[r2SCAN] Hf2OsB2 (P4/mbm): bulk modulus = 250 GPa
[r2SCAN] Zn4PtPd2Rh (I4/mmm): bulk modulus = 180 GPa
[r2SCAN] Al2Pd2Si (P-3m1): bulk modulus = 147 GPa
[PBE] tetragonal Ruddlesden-Popper Sr3Hf2O7 (I4/mmm), no spin: bulk modulus = 133 GPa